Calculated properties

Q: What does r²SCAN give for As on O's site in alpha-Al2O3 in R-3c (charge +1)?
A: The Bader atomic charge at a single O site (distance to defect centre: 2.0 Å) is -1.47 e, the Bader atomic charge at a single Al site (distance to defect centre: 2.2 Å) is 2.42 e, the ⟨q_Bader⟩ over 2 Al atoms at 2.3 Å from the defect centre is 2.46 e, the Bader atomic charge at a single O site (distance to defect centre: 2.6 Å) is -1.64 e, the ⟨q_Bader⟩ over 2 O atoms at 2.7 Å from the defect centre is -1.67 e and the Bader atomic charge at a single Al site (distance to defect centre: 2.7 Å) is 2.49 e.